silicon (111) surface strained by −1% with iodine on two-thirds of its sites and hydrogen on the rest | LDA (remark: counted from the hydrogen-terminated face) | surface stress increment: -0.454 N/m
tetragonal potassium lithium iridium silicide KLiIr4Si4 in P4/mmm, no. 123 | PBE | atomic volume: 19 Å³ per atom